Calculations on HfCl4 adsorbed on a full inhibitor layer of (dimethylamino)trimethylsilane (bound by SiMe3(NMe2) → SiC3H9* + C2H6N*; 1.1 per nm²), less one molecule per cell, on Ru(0001) + (2×2)-O_hcp at θ = 1/4 (1.76 nm² supercell) with rev-vdW-DF2//r²SCAN+rVV10 (remark: not checked against measurements) yield a molecular adsorption energy (negative if bound) of -2.50 eV.
Calculations on trimethylgallium adsorbed on a full inhibitor layer of butanethiol (bound by BuSH + OH* → C4H9S* + H2O; 3.3 per nm²) on a-HfO$_{2}$ with an OH site density of 6.7 sites/nm² (1.19 nm² supercell) with r²SCAN+rVV10 (remark: not checked against measurements; one patch of a glass that a learned potential made) yield a molecular adsorption energy (negative if bound) of -0.97 eV.